With r2SCAN, we obtain for Au$_{2}$Ga$_{2}$Se$_{3}$S in C2, no. 5 (temp. 300 K) a phonon thermal conductivity in the a direction inside one 100 nm grain of 0.65 W/(m·K), an intragranular κ$_{lat}$ along the b axis (grain size 100 nm) of 0.65 W/(m·K) and a c-axis lattice thermal conductivity of a single 100 nm grain of 0.44 W/(m·K). With r²SCAN+U, we obtain for MgZnV$_{4}$O$_{10}$ in Amm2, no. 38 (temp. 600 K) a phonon thermal conductivity in the a direction inside one 100 nm grain of 1.9 W/(m·K), an intragranular κ$_{lat}$ along the b axis (grain size 100 nm) of 2.7 W/(m·K) and a c-axis lattice thermal conductivity of a single 100 nm grain of 1.5 W/(m·K). With r2SCAN, we obtain for Au$_{7}$P$_{10}$I in P$\bar{3}$1m, no. 162 (temp. 300 K) a phonon thermal conductivity in the a direction inside one 100 nm grain of 1.7 W/(m·K), an intragranular κ$_{lat}$ along the b axis (grain size 100 nm) of 1.7 W/(m·K) and a c-axis lattice thermal conductivity of a single 100 nm grain of 3.3 W/(m·K). With r²SCAN+rVV10, we obtain for CdAlSbS in R3m (at 300 K) a phonon thermal conductivity in the a direction inside one 100 nm grain of 5.4 W/(m·K), an intragranular κ$_{lat}$ along the b axis (grain size 100 nm) of 5.4 W/(m·K) and a c-axis lattice thermal conductivity of a single 100 nm grain of 3.3 W/(m·K). Calculations on rhombohedral iron(III) fluoride (temp. 600 K) with r²SCAN+U yield a phonon thermal conductivity in the a direction inside one 100 nm grain of 2.7 W/(m·K), an intragranular κ$_{lat}$ along the b axis (grain size 100 nm) of 2.7 W/(m·K) and a c-axis lattice thermal conductivity of a single 100 nm grain of 3.6 W/(m·K). With r²SCAN+rVV10, we obtain for Ba$_{3}$SrCa$_{2}$Te$_{6}$ in C2/m, no. 12 (temp. 300 K) a phonon thermal conductivity in the a direction inside one 100 nm grain of 2.7 W/(m·K), an intragranular κ$_{lat}$ along the b axis (grain size 100 nm) of 2.9 W/(m·K) and a c-axis lattice thermal conductivity of a single 100 nm grain of 2.9 W/(m·K). With r2SCAN, we obtain for NaBa$_{3}$PaO$_{6}$ in R$\bar{3}$c, no. 167 (temp. 300 K) a phonon thermal conductivity in the a direction inside one 100 nm grain of 1.7 W/(m·K), an intragranular κ$_{lat}$ along the b axis (grain size 100 nm) of 1.7 W/(m·K) and a c-axis lattice thermal conductivity of a single 100 nm grain of 2.0 W/(m·K). With r2SCAN, we obtain for BaAlSi$_{5}$O$_{2}$N$_{7}$ in P1, no. 1 (temp. 300 K) a phonon thermal conductivity in the a direction inside one 100 nm grain of 6.9 W/(m·K), an intragranular κ$_{lat}$ along the b axis (grain size 100 nm) of 5.6 W/(m·K) and a c-axis lattice thermal conductivity of a single 100 nm grain of 5.3 W/(m·K). With r²SCAN+rVV10, we obtain for Zr2Se3S in Pmn21 (at 600 K) a phonon thermal conductivity in the a direction inside one 100 nm grain of 3.2 W/(m·K), an intragranular κ$_{lat}$ along the b axis (grain size 100 nm) of 2.9 W/(m·K) and a c-axis lattice thermal conductivity of a single 100 nm grain of 0.55 W/(m·K). With r²SCAN+rVV10, we obtain for ZrGeSe3S in Cmc2_1, no. 36 (at 600 K) a phonon thermal conductivity in the a direction inside one 100 nm grain of 5.8 W/(m·K), an intragranular κ$_{lat}$ along the b axis (grain size 100 nm) of 0.39 W/(m·K) and a c-axis lattice thermal conductivity of a single 100 nm grain of 1.4 W/(m·K). Calculations on Mg$_{3}$P$_{2}$ (magnesium phosphide) in P4$_{2}$/nmc, no. 137 (temp. 300 K) with r2SCAN yield a phonon thermal conductivity in the a direction inside one 100 nm grain of 3.3 W/(m·K), an intragranular κ$_{lat}$ along the b axis (grain size 100 nm) of 3.3 W/(m·K) and a c-axis lattice thermal conductivity of a single 100 nm grain of 2.8 W/(m·K). Calculations on kyawthuite (bismuth antimonate) (temp. 300 K) with r2SCAN yield a phonon thermal conductivity in the a direction inside one 100 nm grain of 3.8 W/(m·K), an intragranular κ$_{lat}$ along the b axis (grain size 100 nm) of 2.3 W/(m·K) and a c-axis lattice thermal conductivity of a single 100 nm grain of 4.0 W/(m·K). Calculations on CuRuTeO6 in C2/c (at 600 K) with r2SCAN yield a phonon thermal conductivity in the a direction inside one 100 nm grain of 2.6 W/(m·K), an intragranular κ$_{lat}$ along the b axis (grain size 100 nm) of 2.6 W/(m·K) and a c-axis lattice thermal conductivity of a single 100 nm grain of 1.6 W/(m·K). Calculations on La$_{4}$O$_{4}$Se$_{3}$ in Amm2, no. 38 (temp. 300 K) with r2SCAN yield a phonon thermal conductivity in the a direction inside one 100 nm grain of 3.4 W/(m·K), an intragranular κ$_{lat}$ along the b axis (grain size 100 nm) of 4.5 W/(m·K) and a c-axis lattice thermal conductivity of a single 100 nm grain of 1.6 W/(m·K). With r2SCAN, we obtain for huntite-type terbium aluminum borate (temp. 600 K) a phonon thermal conductivity in the a direction inside one 100 nm grain of 4.7 W/(m·K), an intragranular κ$_{lat}$ along the b axis (grain size 100 nm) of 4.7 W/(m·K) and a c-axis lattice thermal conductivity of a single 100 nm grain of 4.3 W/(m·K). Calculations on ZrMo$_{2}$O$_{8}$ (zirconium molybdate) in C2/c, no. 15 (temp. 300 K) with r2SCAN yield a phonon thermal conductivity in the a direction inside one 100 nm grain of 2.0 W/(m·K), an intragranular κ$_{lat}$ along the b axis (grain size 100 nm) of 1.6 W/(m·K) and a c-axis lattice thermal conductivity of a single 100 nm grain of 2.1 W/(m·K).